{"compound": "fluorinated β-Ga2O3(010), with 11.6 F per nm²", "system": "ligand transfer F* + CCl4 → Cl* + CFCl3, which hands Cl to a top Ga atom (originally bonded to 3 F and 2 O), 1.37 nm² cell", "method": "rev-vdW-DF2//r²SCAN+rVV10", "remark": "not checked against measurements; the surface is metastable, as it has a lower form", "E_ads before reaction (negative = bound) [eV]": -0.47, "E(adsorbed products) − E(separated reactants) [eV]": -0.41}
{"compound": "silanol-terminated SiO₂(101) in the α-cristobalite structure, α_OH = 4.9 OH/nm² (single silanols only)", "system": "reaction O-SiMe3* + NH3 → O-H* + SiMe3(NH2) (inhibitor's displacement; following O-H* + SiMe3(NMe2) → O-SiMe3* + HNMe2; the grafted Si is bonded to one O of the surface), 1.63 nm² cell", "method": "ωB97M-V//r²SCAN+rVV10", "remark": "not checked against measurements", "E_ads before reaction (negative = bound) [eV]": -0.65, "energy change on going from the separated reactants to the separated products [eV]": 1.07, "reaction energy excluding product desorption (separated reactants to adsorbed products) [eV]": 0.26, "energy cost of desorbing the gaseous product from the surface [eV]": 0.81}
{"compound": "Si(100)-(2×1), with one F on each dimer atom", "system": "etch step (*Ge)SiF3 + F2(g) → *GeF + SiF4(g) (F2 breaking the last Si-Ge back bond; once the site has reacted with 2 F2; Ge in place of three of the site's Si neighbours), 1.18 nm² cell", "method": "ωB97M-V//r²SCAN+rVV10", "remark": "not checked against measurements", "E_ads before reaction (negative = bound) [eV]": -0.09, "energy change of reaction, separated reactants to products after desorption [eV]": -6.80}
{"compound": "unmodified (001) face of monoclinic-phase HfO₂", "system": "etch step Br2(g) → Br (on 1 Hf and 1 O) + Br (on 2 Hf) (Br2 breaking its Br-Br bond), 1.06 nm² cell", "method": "r²SCAN+rVV10", "remark": "not checked against measurements; the surface is metastable, as it has a lower form", "E_ads before reaction (negative = bound) [eV]": -1.65, "energy of reaction, separated reactants to product [eV]": -1.61}
{"compound": "Si₃N₄(0001) (β phase) covered by NH₂ at 6.0 per nm² and NH at 6.0 per nm²", "system": "etch step (*N)2SiF2 + H(g) → (*N)SiHF2 + *N• (H• breaking the Si-N back bond, from the Si side; once the site has reacted with 1 HF; the site also has a dative bond to *NH2), 1.50 nm² cell", "method": "RPBE//r²SCAN+rVV10", "remark": "not checked against measurements", "E_ads before reaction (negative = bound) [eV]": 0.10, "energy of reaction, separated reactants to product [eV]": 0.14}
{"compound": "Cl-covered Si(001)-2×1", "system": "reaction P(SiH3)3(g) + Cl* → P(SiH3)2* + SiH3Cl(g) (exchange with a surface group; the two bonds swap partners) at a surface Ge atom next to Ge, 2.36 nm² cell", "method": "rev-vdW-DF2//r²SCAN+rVV10", "remark": "not checked against measurements", "E_ads before reaction (negative = bound) [eV]": -0.32, "energy change on going from the separated reactants to the separated products [eV]": -0.33, "reaction energy excluding product desorption (separated reactants to adsorbed products) [eV]": 0.06}
{"compound": "clean germanium (001) surface with a 2×1 reconstruction", "system": "reaction SbH3(g) → SbH2* + H* (dissociative adsorption) at neighbouring atoms of two dimers in one row (bare Ge and bare Ge), 2.56 nm² cell", "method": "RPBE//r²SCAN+rVV10", "remark": "not checked against measurements", "E_ads before reaction (negative = bound) [eV]": -0.18, "product energy referenced to the separated reactants [eV]": -0.94}
{"compound": "hydroxylated α-Al2O3(0001), with 15.3 bridging OH per nm²", "system": "reaction O-H* + SiH3(NiPr2) → O-SiH3* + HNiPr2 (first ligand exchange), 1.37 nm² cell", "method": "rev-vdW-DF2//r²SCAN+rVV10", "remark": "not checked against measurements", "E_ads before reaction (negative = bound) [eV]": -0.57, "energy change on going from the separated reactants to the separated products [eV]": -0.57, "best-site reaction energy including product desorption, from separated reactants to separated products (best of the sites found) [eV]": -0.79, "reaction energy excluding product desorption (separated reactants to adsorbed products) [eV]": -1.06, "energy cost of desorbing the gaseous product from the surface [eV]": 0.49}
{"compound": "amorphous Si₂N₂O surface with 1.7 NH₂/nm², 3.4 OH/nm² and 3.4 NH/nm²", "system": "etch step (*NH)2(*O)SiF + HF(g) → (*NH)(*O)SiF2 + *NH2 (HF breaking the Si-N back bond), at the Si that starts bonded to F at 1.59, O at 1.64, N at 1.69 and N at 1.71 Å, whose 1.71 Å bond breaks, 1.18 nm² cell", "method": "rev-vdW-DF2//r²SCAN+rVV10", "remark": "not checked against measurements; one patch of a glass that a learned potential made; one site of one small amorphous model; the surface is metastable, as it has a lower form", "adsorption energy E_ads before reaction (negative = exothermic) [eV]": -0.63}
{"compound": "stepped H-terminated 4H-SiC(0001) surface with bilayer-high steps", "system": "reaction H(g) + H* → H2(g) (abstraction by a radical) at a surface C atom at a step's edge, 2.62 nm² cell", "method": "HSE06-D3(BJ)//r²SCAN+rVV10", "remark": "not checked against measurements", "E_ads before reaction (negative = bound) [eV]": -0.04, "energy change on going from the separated reactants to the separated products [eV]": -0.04, "reaction energy excluding product desorption (separated reactants to adsorbed products) [eV]": -0.12, "energy cost of desorbing the gaseous product from the surface [eV]": 0.08}